Simulation summary

When AgGaSeTe (space group Cc) is calculated with PBEsol+D3, the ΔH<sub>f</sub> is -0.27 eV/atom.
We ran PET-OMat-S (machine-learned potential) on rhombohedral Al<sub>5</sub>P<sub>3</sub>AsSb (space group R3m, rhombohedral) and found that its wavenumber of the lowest-lying optical phonon at the Brillouin zone centre (negative if imaginary) is 44.22 1/cm.